r2SCAN gives the (010) surface of La$_3$GeS$_2$ (Immm, orthorhombic) (thickness t = 8.9 Å) a work function Φ of 2.70 eV.
PBEsol predicts that the (110) surface of BaSr2Zn (P4/mmm) (8.4 Å film) has a work function Φ of 2.55 eV.
PBEsol predicts that the (110) surface of TaNbW$_2$ (Fm$\bar{3}$m, cubic) (thickness t = 4.5 Å) has a work function Φ of 4.64 eV.
HSE06 gives the (110) surface of MoCr (Fd$\bar{3}$m, cubic) (thickness t = 8.5 Å) (remark: doubtful) a work function Φ of 4.74 eV.
HSE06 predicts that the (010) surface of ZrTiPt$_2$Si$_2$ (Pmc2$_1$, orthorhombic) (thickness t = 7.4 Å) has a work function Φ of 3.93 eV.
mBEEF gives the (110) surface of Sc$_4$RhPd$_3$ (P4/mmm, tetragonal) (thickness t = 11.3 Å) a work function Φ of 3.77 eV.
mBEEF predicts that the (11$\bar{2}$0) surface of Y$_2$SnN (R$\bar{3}$m, rhombohedral) (thickness t = 3.5 Å) has a work function Φ of 2.71 eV.
HSE12 predicts that the (10$\bar{1}$1) surface of IrCo (R$\bar{3}$m, rhombohedral) (thickness t = 6.8 Å) (remark: doubtful: the cells may be in different spin or electronic states, so their differences needn't come from the stated change) has a work function Φ of 4.64 eV.
optPBE-vdW predicts that the (101) surface of V$_5$Cr$_4$Zn (P4/mmm, tetragonal) (thickness t = 11.4 Å) has a work function Φ of 4.03 eV.
r2SCAN predicts that the (100) surface of AgCu$_6$ (Immm, orthorhombic) (thickness t = 5.3 Å) has a work function Φ of 4.39 eV.
LDA gives the (100) surface of SrNi$_2$Sb$_2$ (P4/nmm, tetragonal) (thickness t = 4.5 Å) a work function Φ of 3.71 eV.
r2SCAN+SOC predicts that the (010) surface of YPt2In (P21/m) (8.7 Å film) has a work function Φ of 4.13 eV.
HSE06 predicts that the (110) surface of VWMoRu (F$\bar{4}$3m, cubic) (thickness t = 8.7 Å) has a work function Φ of 4.85 eV.
LDA gives the (001) surface of NbO2 (P21/c) (7.6 Å film) a work function Φ of 5.09 eV.
HSE03 predicts that a slab model of the (110) surface of Ba$_2$MgAu (~8 Å thick, indexed on the ordered crystal's axes, outermost Au replaced by Ni) has a work function Φ of 2.34 eV.
r2SCAN gives a slab model of the (101) surface of Fe$_3$Pt$_2$Pd (film thickness ca. 10 Å, Miller indices {301} referred to the underlying tetragonal lattice) a work function Φ of 4.53 eV.